Computed values

crystal	system	functional	remark	result
clean TiN(100)	reaction Mo(PhEt)2 → C16H19Mo* + H* (by C-H scission, on the surface's metal atoms; Mo(PhEt)2 = bis(ethylbenzene)molybdenum) at a full inhibitor layer of butanethiol (bound by BuSH → C4H9S* + ½ H2; 5.6 per nm²), 1.78 nm² surface unit cell, gas-phase pressure of 10 Pa	transition-state theory on r2SCAN+rVV10	not checked against measurements; a structure isn't fully relaxed; from a constrained structure, not a true saddle; its electronic state is in doubt; the final products' energy is unknown; the inhibitors move aside, over an unknown barrier; the reference layer relaxed to a lower form; with estimated vibrations	lg(r_net / s⁻¹) per site, competing pathways excluded, T = 150 °C -48.4; lg(r_net / s⁻¹) per site, competing pathways excluded, T = 250 °C -39.5; lg(r_net / s⁻¹) per site, competing pathways excluded, T = 350 °C -33.4
bare Ru(0001)	reaction [C6H6N]* + Ru(C6H6)(chd) → [C6H6N]Ru(C6H6)* + chd (Ru(C6H6)(chd) = (benzene)(1,3-cyclohexadiene)ruthenium) at a full inhibitor layer of aniline (bound by aniline → C6H6N* + ½ H2; 1.9 per nm²), 1.57 nm² cell, gas at 10 Pa	transition-state theory on r2SCAN+rVV10	not checked against measurements; a spectator ligand has slipped on or left its metal; from a constrained structure, not a true saddle; the true top may be higher; with estimated vibrations	lg(r_net / s⁻¹) per site, competing pathways excluded, T = 150 °C -6.3; lg(r_net / s⁻¹) per site, competing pathways excluded, T = 250 °C -5.3; lg(r_net / s⁻¹) per site, competing pathways excluded, T = 350 °C -4.6
amorphous Si₃N₄ film surface with NH₂ and NH site densities of 4.3 and 4.3 nm⁻², respectively	reaction N-H* + HfCp(OMe)3 → N-Hf(C5H5)(OMe)2* + MeOH (HfCp(OMe)3 = (cyclopentadienyl)trimethoxohafnium), 1.16 nm² surface unit cell, gas-phase pressure of 10 Pa	transition-state theory on r2SCAN+rVV10	this method missed its lab check on sticking probabilities; its edge-sharing tetrahedra may be unusually reactive; one patch of a glass that a learned potential made; the slab has a lower form	lg(r_net / s⁻¹) per site, competing pathways excluded, T = 150 °C 0.8; lg(r_net / s⁻¹) per site, competing pathways excluded, T = 250 °C 0.2; lg(r_net / s⁻¹) per site, competing pathways excluded, T = 350 °C -0.5; lg(r_net / s⁻¹) per site, competing pathways excluded, T = 450 °C -1.2
clean Mo(110)	reaction C6H5* + H2 → C6H6 + H* at a full inhibitor layer of benzenethiol (bound by PhSH → C6H5* + S* + ½ H2; 2.0 per nm²), 1.54 nm² surface unit cell, gas-phase pressure of 10 Pa	transition-state theory on optB88-vdW//r2SCAN+rVV10	r2SCAN+rVV10 missed its lab check on layers' densities and losses; a lower path may exist; the loss may only thin the layer; the saddle may be that of another motion	lg(r_net / s⁻¹) per site, competing pathways excluded, T = 150 °C -6.6; lg(r_net / s⁻¹) per site, competing pathways excluded, T = 250 °C -2.0; lg(r_net / s⁻¹) per site, competing pathways excluded, T = 350 °C 0.8; lg(r_net / s⁻¹) per site, competing pathways excluded, T = 450 °C 1.5
a-Al₂O₃ slab with 7.2 surface OH per nm²	reaction MoCl5 → MoCl4* + Cl* at a full inhibitor layer of benzenethiol (bound by PhSH + OH* → C6H5S* + H2O; 2.7 per nm²), less one molecule per cell,, 1.11 nm² surface unit cell, gas-phase pressure of 10 Pa	transition-state theory on rev-vdW-DF2//r2SCAN+rVV10	not checked against measurements; one patch of a glass that a learned potential made; the product can fall back, so it assumes a further step that takes 1 s; the slab has a lower form; with estimated vibrations	lg(r_net / s⁻¹) per site, competing pathways excluded, T = 250 °C -5.8; lg(r_net / s⁻¹) per site, competing pathways excluded, T = 400 °C -7.6; lg(r_net / s⁻¹) per site, competing pathways excluded, T = 550 °C -8.7
amorphous HfO2 with 6.7 OH per nm²	reaction Hf(NMe2)4 → HfC8H24N4(H)* (in which the surface's O-H bond parts, with what it took from the surface in brackets; Hf(NMe2)4 = tetrakis(dimethylamido)hafnium) at a full inhibitor layer of methanesulfonic acid (bound by MeSO3H + OH* → CH3SO3* + H2O; 4.2 per nm²), less one molecule per cell,, 1.19 nm² cell, gas at 10 Pa	transition-state theory on HSE06-D3(BJ)//r2SCAN+rVV10	not checked against measurements; one patch of a glass that a learned potential made; the product can fall back, so it assumes a further step that takes 1 s; the reference layer relaxed to a lower form; with estimated vibrations	lg(r_net / s⁻¹) per site, competing pathways excluded, T = 150 °C -8.5; lg(r_net / s⁻¹) per site, competing pathways excluded, T = 250 °C -10.8; lg(r_net / s⁻¹) per site, competing pathways excluded, T = 350 °C -12.4
clean W(110)	reaction [C4H10O3P]H* + Hf(NEtMe)4 → [C4H10O3P]Hf(NEtMe)3* + HNEtMe (Hf(NEtMe)4 = tetrakis(ethylmethylamido)hafnium) at a full inhibitor layer of butylphosphonic acid (bound by BuPO3H2 → PC4H10O3* + ½ H2; 5.4 per nm²), 1.48 nm² surface unit cell, gas-phase pressure of 10 Pa	transition-state theory on optB88-vdW//r2SCAN+rVV10	not checked against measurements; from a constrained structure, not a true saddle; the final products' energy is unknown; with estimated vibrations	lg(r_net / s⁻¹) per site, competing pathways excluded, T = 150 °C -66.7; lg(r_net / s⁻¹) per site, competing pathways excluded, T = 250 °C -55.3; lg(r_net / s⁻¹) per site, competing pathways excluded, T = 350 °C -47.6
methylated a-SiO₂ representing SiOCH, with surface densities of 2.8 nm⁻² for Si-CH₃ and 1.4 nm⁻² for OH	reaction [C4H10O3Si]H* + RuO4 → [C4H10O3Si]RuO3(OH)* at a full inhibitor layer of butyltrihydroxysilane (bound by Si(nBu)(OH)3 → SiC4H11O3* + H*; 2.8 per nm²), less one molecule per cell,, 1.45 nm² surface unit cell, gas-phase pressure of 10 Pa	transition-state theory on HSE06-D3(BJ)//r2SCAN+rVV10	not checked against measurements; an unconfirmed saddle; its electronic state is in doubt; one patch of a glass that a learned potential made; the product can fall back, so it assumes a further step that takes 1 s; the slab may have a lower form; with estimated vibrations	lg(r_net / s⁻¹) per site, competing pathways excluded, T = 150 °C -19.0; lg(r_net / s⁻¹) per site, competing pathways excluded, T = 250 °C -17.9; lg(r_net / s⁻¹) per site, competing pathways excluded, T = 350 °C -17.0
a-TiO₂ slab with 4.1 surface OH per nm²	reaction MoCl5 → MoCl4* + Cl* at a full inhibitor layer of aniline (bound by aniline + OH* → C6H6N* + H2O; 2.7 per nm²), 1.46 nm² surface unit cell, gas-phase pressure of 10 Pa	transition-state theory on optB88-vdW//r2SCAN+rVV10	not checked against measurements; its electronic state is in doubt; one patch of a glass that a learned potential made; the product can fall back, so it assumes a further step that takes 1 s; with estimated vibrations	lg(r_net / s⁻¹) per site, competing pathways excluded, T = 250 °C 3.7; lg(r_net / s⁻¹) per site, competing pathways excluded, T = 400 °C 0.0; lg(r_net / s⁻¹) per site, competing pathways excluded, T = 550 °C -2.6
clean Cu(111)	reaction [C4H9S]* + Ru(tmm)(CO)3 → [C4H9S]Ru(tmm)(CO)2* + CO (Ru(tmm)(CO)3 = tricarbonyl(trimethylenemethane)ruthenium) at a full inhibitor layer of butanethiol (bound by BuSH → C4H9S* + ½ H2; 6.1 per nm²), less one molecule per cell,, 1.48 nm² surface unit cell, gas-phase pressure of 10 Pa	transition-state theory on r2SCAN+rVV10	not checked against measurements; a higher saddle may lie on the way; from a constrained structure, not a true saddle; with estimated vibrations	lg(r_net / s⁻¹) per site, competing pathways excluded, T = 150 °C -28.7; lg(r_net / s⁻¹) per site, competing pathways excluded, T = 250 °C -23.3; lg(r_net / s⁻¹) per site, competing pathways excluded, T = 350 °C -19.7
model native oxide of Mo: a-MoO₃, 4.1 OH nm⁻²	reaction Ru(EtCp)(NC4H4) → RuC11H13N(H)* (in which the surface's O-H bond parts, with what it took from the surface in brackets; Ru(EtCp)(NC4H4) = (ethylcyclopentadienyl)(pyrrolyl)ruthenium), 1.46 nm² surface unit cell, gas-phase pressure of 10 Pa	transition-state theory on optB88-vdW//r2SCAN+rVV10	r2SCAN+rVV10 missed its lab check on sticking probabilities; a higher saddle may lie on the way; no saddle was found; one patch of a glass that a learned potential made; the product can fall back, so it assumes a further step that takes 1 s	lg(r_net / s⁻¹) per site, competing pathways excluded, T = 150 °C 4.2; lg(r_net / s⁻¹) per site, competing pathways excluded, T = 250 °C 3.4; lg(r_net / s⁻¹) per site, competing pathways excluded, T = 350 °C 0.5; lg(r_net / s⁻¹) per site, competing pathways excluded, T = 450 °C -1.6
Cu2O(100) with 5.6 bridging OH per nm² (a model of copper's native oxide)	reaction Ru(EtCp)(NC4H4) → Ru(NC4H4)* + EtCp* (Ru(EtCp)(NC4H4) = (ethylcyclopentadienyl)(pyrrolyl)ruthenium), 1.43 nm² cell, gas at 10 Pa	transition-state theory on HSE06-D3(BJ)//r2SCAN+rVV10	r2SCAN+rVV10 missed its lab check on sticking probabilities; the product can fall back, so it assumes a further step that takes 1 s; with estimated vibrations	lg(r_net / s⁻¹) per site, competing pathways excluded, T = 150 °C -32.6; lg(r_net / s⁻¹) per site, competing pathways excluded, T = 250 °C -27.9; lg(r_net / s⁻¹) per site, competing pathways excluded, T = 350 °C -25.7; lg(r_net / s⁻¹) per site, competing pathways excluded, T = 450 °C -24.2